Computed values

- tungsten mononitride (WN) (Pm-3m), V_N–Ar complex, 4 W and 8 N around the argon atom: r2SCAN meta-GGA Ar vibrational energy ħω (lowest of three modes, frozen host lattice) 12 meV, Ar LVM energy (middle of 3 modes, fixed host) 45 meV, highest Ar vibrational frequency ħω in the rigid-lattice approximation 45 meV